Simulation summary

Ru₂FeAl (#225), (110) biaxial strain, ε = +0.8%
functional: TM
remark: not the ground state
net magnetic moment μ: 0.8 μ_B/atom

PAt3 (R-3), -0.75% biaxial strain in the (0001) plane
functional: rev-vdW-DF2
atomic volume: 37 Å³ per atom